First-principles data

MgCN2 (space group R-3m) by derived from DFT (r2SCAN) -> energy gap Eg of the r²SCAN calculation used as input to G₀W₀ 4.29 eV
strontium cobalt nitride Sr2Co2N3 (space group P-4m2, #115) by DFT-r2SCAN -> formation enthalpy -0.5 eV/atom